Simulation summary

Mg3Al2N4 in C2/c (at 600 K) was studied in r²SCAN, where its grain-interior phonon thermal conductivity parallel to a at 100 nm grain size equals 3.8 W/m·K, its phonon thermal conductivity in the b direction inside one 100 nm grain equals 4.2 W/m·K and its lattice thermal conductivity along the c axis within a single 100 nm grain equals 4.4 W/m·K. Al1 Cr1 S3 in Pnma was studied in r²SCAN, where its mean on-site force constant Φ_ii of Al equals 215 N/m, its mean on-site force constant Φ_ii of Cr equals 189 N/m and its mean on-site force constant Φ_ii of S equals 159 N/m.